{"formula": "NiRhSb2", "sg": "Pnnm", "xc": "r²SCAN", "formation energy [eV/atom]": -0.38}
{"formula": "tetragonal BaGaTh6N4 (barium gallium thorium nitride)", "sg": "P4/mmm, no. 123", "xc": "r²SCAN", "formation energy [eV/atom]": -1.10}